| Formula | System | Theory | Remark | Quadrupole coupling C_Q of ¹¹⁵In [MHz] | Field-gradient asymmetry η |
|---|---|---|---|---|---|
| amorphous InGaZnO4 (cooled at 3 K/ps) | In atom (bonded to 6 O; 3.82 Å from the defect) at an O vacancy holding two H (charge 0; as two H on metals; the missing O was bonded to 1 In, 1 Ga and 1 Zn; nearest metals Zn at 2.1 Å, In at 2.1 Å, Zn at 2.7 Å, Ga at 3.0 Å and Ga at 3.1 Å) | r2SCAN | such values missed their lab check, which had only other elements; a learned potential made the glass; the sign means little, as η is near 1 | 181 | 0.91 |